Calculated properties

We ran RPBE at r²SCAN's lattice on a boron substitutional on carbon complexed with a boron substitutional on silicon in 3C-silicon carbide (3C structure, -1 charge state, C3v site symmetry) and found that its d_avg(B–C) for the defect B nearest to C (3 C neighbors) is 1.697 angstrom and its d_avg(B–Si) for the defect B nearest to Si (3 Si neighbors) is 1.936 angstrom.